Simulation summary

r2SCAN with HSE06's shift predicts that B0.61Mg0.39O1.305 glass (remark: a learned potential made the glass) has a calculated E_Tauc of 6.81 eV and a n(633 nm) of 1.564.
r2SCAN+rVV10 gives La0.55Zr0.31Nb0.14O1.795 glass (remark: a learned potential made the glass) a ρ of 5.771 g/cm3, a Young modulus of 97.2 GPa, a mean coordination of the cations of 6.56, a bond length (mean) of 2.318 Å and a formation energy relative to the pure elements of -3.61 eV per atom.